First-principles data

Within DD-PBE0 on HSE06 geometries, the germanium vacancy complexed with a substitutional silicon impurity at the germanium site in argutite (GeO₂) (charge -3, spin 1/2, about C1 symmetry, nucleus: Ge with 6 O at 1.74 to 1.95 Å, 1.93 Å from the atom with the most spin) is found to have a ⁷³Ge quadrupolar coupling constant of 42.1 MHz and a local spin population from Voronoi analysis of -0.006 electrons.